We ran r2SCAN meta-GGA on a neutral vacancy on the Ge sublattice (V<sub>Ge</sub>) (site 2 of 2) in G-phase Ti<sub>6</sub>Ni<sub>16</sub>Ge<sub>7</sub> (29-atom cell) and found that its density of states within about 0.4 eV of the Fermi level is 0.686 states/eV per atom.
We ran r2SCAN+D3(BJ) on 1T-tantalum disulfide and found that its density of states within about 0.4 eV of the Fermi level is 0.443 states/eV per atom.
When a neutral B interstitial in ZrNb3B8 [P6/mmm] (24-atom cell) is calculated with GGA-PBE, the density of states within about 0.4 eV of the Fermi level is 0.297 states/eV per atom.
When Ti<sub>5</sub>RuAl<sub>10</sub> [#99] is calculated with r2SCAN meta-GGA, the density of states within about 0.4 eV of the Fermi level is 0.487 states/eV per atom.
We ran r2SCAN meta-GGA on beta-molybdenum diboride and found that its density of states within about 0.4 eV of the Fermi level is 0.284 states/eV per atom.
When Li<sub>7</sub>ZnSi<sub>4</sub> [#160] (close pair) is calculated with r2SCAN meta-GGA, the density of states within about 0.4 eV of the Fermi level is 0.186 states/eV per atom.
When Ga<sub>6</sub>N<sub>5</sub>As [#156] is calculated with GGA-PBEsol (remark: doubtful: the average over energy may be far from the value at the Fermi level itself, and can even change the other way), the density of states within about 0.4 eV of the Fermi level is 0.126 states/eV per atom.
We ran GGA-PBEsol on neutral Sn on the Co site (Sn<sub>Co</sub>) in Remeika phase La<sub>3</sub>Co<sub>4</sub>Sn<sub>13</sub> (40-atom cell) and found that its density of states within about 0.4 eV of the Fermi level is 0.454 states/eV per atom.
We ran AM05 on Hf2CN [P4/mmm] and found that its density of states within about 0.4 eV of the Fermi level is 0.219 states/eV per atom.
We ran GGA-PBEsol on AgCdSb [#216] and found that its density of states within about 0.4 eV of the Fermi level is 0.328 states/eV per atom.
When CaPb<sub>3</sub> [#221] is calculated with GGA-PBE (remark: doubtful), the density of states within about 0.4 eV of the Fermi level is 0.512 states/eV per atom.
We ran revPBE on beta-AgMgSb [#129] and found that its density of states within about 0.4 eV of the Fermi level is 0.297 states/eV per atom.
When AgTe<sub>2</sub>Se [#139] is calculated with revPBE+D3(BJ) (remark: doubtful), the density of states within about 0.4 eV of the Fermi level is 0.470 states/eV per atom.
When Co3RuSi8 [Pm-3m] is calculated with DFT-LDA, the density of states within about 0.4 eV of the Fermi level is 0.411 states/eV per atom, the highest zone-centre vibration of the computed cell is 454.5 cm⁻¹ and the energy of mixing from CoSi2 and RuSi2 in the Fm-3m structure is 8.474 meV/atom.
We ran BLYP on a neutral vacancy on the Si sublattice (V<sub>Si</sub>) (next to 3 Mo, 5 Si, 1 Ta and 1 W) in TaWMoSi<sub>6</sub> [#42] (27-atom cell) (remark: doubtful: the average over energy may be far from the value at the Fermi level itself, and can even change the other way) and found that its density of states within about 0.4 eV of the Fermi level is 0.360 states/eV per atom.
We ran vdW-DF-cx on a neutral vacancy on the Ge sublattice (V<sub>Ge</sub>) in A15 niobium-germanium (32-atom cell) and found that its density of states within about 0.4 eV of the Fermi level is 1.123 states/eV per atom.
When Zr substituting for Ti (site 1 of 2) in LiTi3S6 [P-3m1] (1 in 12) is calculated with r2SCAN meta-GGA, the density of states within about 0.4 eV of the Fermi level is 0.334 states/eV per atom.
When HfZrTi<sub>2</sub>Ge<sub>2</sub>Si<sub>6</sub> [#5] is calculated with GGA-PBEsol, the density of states within about 0.4 eV of the Fermi level is 0.354 states/eV per atom and the energy of mixing from HfTiGeSi3 and ZrTiGeSi3 in the C2 structure is 0.038 meV/atom.
We ran GGA-PBEsol on TaTi<sub>3</sub>Si<sub>3</sub>Ge [#25] and found that its density of states within about 0.4 eV of the Fermi level is 0.594 states/eV per atom.
When HfIr<sub>3</sub>CoRh<sub>2</sub>As<sub>4</sub> [#6] is calculated with GGA-PBE, the density of states within about 0.4 eV of the Fermi level is 0.564 states/eV per atom and the energy of mixing from HfIr3Rh3As4 and HfIr3Co3As4 in the Amm2 structure is 7.427 meV/atom.
When IrAl [#166] is calculated with vdW-DF-cx (remark: doubtful), the density of states within about 0.4 eV of the Fermi level is 0.270 states/eV per atom.
When a vanadium atom occupying a Ta lattice site in ZrTaNb<sub>2</sub>N<sub>4</sub> [#156] (1 in 4) is calculated with GGA-PBEsol, the density of states within about 0.4 eV of the Fermi level is 0.274 states/eV per atom.
We ran r2SCAN+rVV10 on TaZrTe<sub>2</sub>S<sub>2</sub> [#10] and found that its density of states within about 0.4 eV of the Fermi level is 0.440 states/eV per atom.
When Bi substituting for W in NbWS2Se2 [P-6m2] (1 in 4) is calculated with TPSS, the density of states within about 0.4 eV of the Fermi level is 0.508 states/eV per atom.
We ran rev-vdW-DF2 on an Al atom occupying a Mo lattice site (Al<sub>Mo</sub>) in TiMoSe<sub>4</sub> [#187] (1 in 4) and found that its density of states within about 0.4 eV of the Fermi level is 0.610 states/eV per atom.
When an In atom occupying a Si lattice site (In<sub>Si</sub>) in Mo<sub>5</sub>B<sub>2</sub>Si [#69] (1 in 4) is calculated with GGA-PBEsol, the density of states within about 0.4 eV of the Fermi level is 0.624 states/eV per atom.
We ran rev-vdW-DF2 on TaSi<sub>4</sub>C<sub>5</sub> [#156] and found that its density of states within about 0.4 eV of the Fermi level is 0.217 states/eV per atom.
We ran GGA-PBEsol on neutral Ge on the Si site (Ge<sub>Si</sub>) (site 3 of 3) in Si<sub>5</sub>C<sub>3</sub>Ge<sub>2</sub> [#8] (30-atom cell) and found that its density of states within about 0.4 eV of the Fermi level is 0.157 states/eV per atom.
We ran GGA-PBE on a Zr atom occupying a Ti lattice site (Zr<sub>Ti</sub>) in Hf<sub>2</sub>TiCN<sub>2</sub> [#164] (1 in 4) and found that its density of states within about 0.4 eV of the Fermi level is 0.335 states/eV per atom.
When a Ga atom occupying an Al lattice site (Ga<sub>Al</sub>) (site 2 of 4) in TiTaAl<sub>4</sub> [#38] (1 in 24) is calculated with GGA-PBE, the density of states within about 0.4 eV of the Fermi level is 0.419 states/eV per atom.
When Sr<sub>2</sub>CuAsO<sub>6</sub> [#225] is calculated with GGA-PBE, the density of states within about 0.4 eV of the Fermi level is 0.549 states/eV per atom.
We ran PBE+D3(BJ) on Pt<sub>3</sub>S<sub>2</sub>Se<sub>4</sub> [#164] and found that its density of states within about 0.4 eV of the Fermi level is 0.223 states/eV per atom.